Computed values

orthorhombic CoCrIr2 in #25 | DFT-r2SCAN | average QTAIM atomic volume of Cr 9.0 Å³ | average QTAIM atomic volume of Co 9.8 Å³ | average QTAIM atomic volume of Ir 16.6 Å³
trigonal Co3Ga2Ta in #164 | DFT-r2SCAN | J_s 0.32 T | spin polarization at the Fermi level 47 %
monoclinic BaCd2CoF8 in #10 | DFT-HSE06 | calculated E_g (direct) 3.80 eV
orthorhombic Pd6PtSc2 in #69 | DFT-r2SCAN | mean ε2 over 800–2500 nm (interband only, no Drude term) 27